Computed values

DFT-PBEsol run on Mo substituting for Ni at the (101) twin boundary in MnP-type NiSi, 0.99 solute atoms per nm² (remark: a lower structure may exist; the functionals differ on the solute's moment) finished: magnetic moment of the Mo solute = 0.00 μB